formula	symmetry	functional	volume [Å³/atom]
Sc2Ru3Al	Cmmm	PET-MAD-S 1.6 (machine-learned potential)	15